Computed values

- AsS in P-3m1: GW (G0W0 from r2SCAN) (remark: doubtful) computed Eg (direct) 0.420 eV